First-principles data

Formula; Case; Functional; Remark; Result
one Re atom on free-standing monolayer 1H-WSe2 with two neighbouring empty Se columns; where it lands; r2SCAN+rVV10; this method missed its lab check; atom–sheet distance, measured from the sheet's mid-plane 1.21 Å
one Ne atom on free-standing graphene with a divacancy whose 4 rim atoms each carry one H; at the transition state for passing through; r2SCAN+rVV10; -; "distance along the surface normal from the sheet mid-plane 0.00 Å; lateral dist. to defect center 0.00 Å; Ne Bader charge -0.05 e; d_min(guest Ne–sheet C) 2.25 Å; d_min(guest Ne–sheet H) 1.91 Å; aperture widening (mean in-plane retreat of the nearest C atoms from the guest) 0.09 Å"
one F atom on free-standing monolayer 1H-WS2 with two S vacancies, one in each face and as close as they can be; where it lands; r2SCAN+rVV10; -; "distance along the surface normal from the sheet mid-plane 1.37 Å; F Bader charge -0.71 e; on-site magnetic moment of F within the PAW radius 0.00 μ_B; d_min(guest F–sheet W) 2.19 Å; maximum displacement of the membrane atoms 0.15 Å; net spin moment 1 μ_B"
Cr adatom on freestanding perfect graphene, biaxially stretched by 4%; in its most strongly bound position; r2SCAN+rVV10; -; "atom–sheet distance, measured from the sheet's mid-plane 2.01 Å; Bader charge on the Cr atom 0.51 e; nearest-neighbor Cr–C distance 2.50 Å"
lone Cr adatom on a suspended 1H-MoS₂ sheet, one layer thick, strained 4% in biaxial tension, with two nearest S vacancies on opposite surfaces; at its landing site; r2SCAN+rVV10; this method missed its lab check; atom–sheet distance, measured from the sheet's mid-plane 2.02 Å
one zirconium atom on an unsupported 1H-MoTe₂ monolayer with a pair of tellurium vacancies stacked directly above one another in the two faces; in its most strongly bound position; r2SCAN+rVV10; at its deepest site the atom has taken the place of one Mo, which it pushed off; "atom–sheet distance, measured from the sheet's mid-plane 0.00 Å; Bader charge on the Zr atom 1.32 e; Hirshfeld spin moment of Zr 0.12 μ_B; net magnetic moment (spin) 0.0 μ_B; nearest-neighbor Zr–Mo distance 2.66 Å; nearest-neighbor Zr–Te distance 3.00 Å"
one Sc atom on free-standing monolayer 1T-TiS2 with two S vacancies, one in each face and as close as they can be; at the transition state for passing through; r2SCAN+rVV10; -; "atom–sheet distance, measured from the sheet's mid-plane 0.95 Å; Bader charge on the Sc atom 1.67 e; Hirshfeld spin moment of Sc 0.11 μ_B; net magnetic moment (spin) 5 μ_B; nearest-neighbor Sc–S distance 2.43 Å; nearest-neighbor Sc–Ti distance 2.74 Å"
one Cs atom on free-standing monolayer 1H-WSe2 with a vacancy of one W and all its six Se neighbours; at the transition state for passing through; r2SCAN+rVV10; -; "atom–sheet distance, measured from the sheet's mid-plane 0.00 Å; Bader charge on the Cs atom 0.59 e; Hirshfeld spin moment of Cs 0.02 μ_B; net magnetic moment (spin) 1 μ_B; nearest-neighbor Cs–W distance 3.32 Å; nearest-neighbor Cs–Se distance 3.73 Å"
one Se atom on suspended monolayer hexagonal BN with a single B vacancy, its 3 rim atoms substituted with O; landing-site geometry; r2SCAN+rVV10; -; "distance along the surface normal from the sheet mid-plane 2.14 Å; Se Bader charge -0.19 e; on-site magnetic moment of Se within the PAW radius 0.00 μ_B; d_min(guest Se–sheet N) 2.04 Å; maximum displacement of the membrane atoms 0.28 Å; net spin moment 0.00 μ_B"
one niobium atom on an unsupported 1H-MoTe₂ monolayer with a pair of tellurium vacancies stacked directly above one another in the two faces; transition state for permeation through the layer; r2SCAN+rVV10; -; "atom–sheet distance, measured from the sheet's mid-plane 1.50 Å; Bader charge on the Nb atom 0.85 e; Hirshfeld spin moment of Nb 0.02 μ_B; net magnetic moment (spin) 1 μ_B; nearest-neighbor Nb–Mo distance 2.44 Å; nearest-neighbor Nb–Te distance 2.76 Å"
one scandium atom on an unsupported 1H-MoTe₂ monolayer with a pair of tellurium vacancies stacked directly above one another in the two faces; at its landing site; r2SCAN+rVV10; this method missed its lab check; atom–sheet distance, measured from the sheet's mid-plane 2.02 Å
lone calcium atom on a free-standing one-layer 1T-HfS₂ membrane with two S vacancies, one in each face and as near each other as possible; transition state for permeation through the layer; r2SCAN+rVV10; -; "atom–sheet distance, measured from the sheet's mid-plane 0.90 Å; Bader charge on the Ca atom 1.46 e; nearest-neighbor Ca–S distance 2.61 Å; nearest-neighbor Ca–Hf distance 3.15 Å; sheet deformation energy 3.75 eV"
one In atom on free-standing monolayer 1H-MoS2 with O in place of both S atoms of one column; at the transition state for passing through; r2SCAN+rVV10; -; "atom–sheet distance, measured from the sheet's mid-plane 0.00 Å; Bader charge on the In atom 0.97 e; Hirshfeld spin moment of In 0.04 μ_B; net magnetic moment (spin) 1 μ_B; nearest-neighbor In–O distance 2.08 Å; nearest-neighbor In–Mo distance 2.43 Å"